First-principles data

Formula	Space group	Case	Method	Remark	Result
SrBiF5	C2/c	-	HSE06	-	computed energy gap 6.01 eV
trigonal BaNb2O8Ti	P-3m1	-1.5% uniaxial deformation along [11-20]	PBEsol	-	lowest optical-branch frequency at the BZ center (negative for an imaginary mode) -43.42 cm^-1; mean high-frequency relative permittivity 4.239; isotropically averaged refractive index n(λ → ∞) 2.059
tetragonal Ba2IrNZn	P4/mmm	-2% uniaxial deformation along [110]	r²SCAN	-	D(E) averaged from about 0.2 eV below to about 0.2 eV above E_F 0.435 states/eV per atom; strain energy per atom 1.157 meV atom⁻¹; uniaxial stress (+ tensile, − compressive) -0.725 GPa
Mg3ZnO4	P-43m	-	PBEsol	-	B_0 127 GPa
tetragonal Ag2AuPt	P4mm	-	r2SCAN+SOC	-	E_f -0.01 eV atom⁻¹
orthorhombic ClCs4I4K	Immm	-	r²SCAN	-	computed energy gap 4.46 eV
hexagonal Ag5La	P6/mmm	-	optB88-vdW	-	E_f -0.16 eV atom⁻¹
trigonal AcF2I	P-3m1	-2.4% uniaxial deformation along [1-100]	rVV10	-	lowest optical-branch frequency at the BZ center (negative for an imaginary mode) 34.00 cm^-1
hexagonal Al3C3Sc	P63/mmc	-	PBEsol	-	E_f -0.39 eV atom⁻¹
triclinic AlGaSeTe3Zn	P1	-	PBEsol	without LO-TO splitting	ω_max(Γ) 336 cm^-1
rhombohedral LuOPZn	R-3m	-	HSE06	-	computed energy gap 1.77 eV
KIrSe2	P-3m1	-	HSE06	-	lowest optical-branch frequency at the BZ center (negative for an imaginary mode) 95.83 cm^-1
rhombohedral rubidium dibromoiodate	R-3m	-	MS1	-	CBM effective mass 1.01 m_0
orthorhombic CHf3N3Nb	Amm2	-	HISS+SOC	-	D(E) averaged from about 0.2 eV below to about 0.2 eV above E_F 0.221 states/eV per atom
PbSiGe2	C2/m	-	PET-OMat-S (machine-learned potential)	without LO-TO splitting	ω_max(Γ) 351 cm^-1
orthorhombic CuHfIr	Cmcm	-	AM05	-	computed energy gap 0.00 eV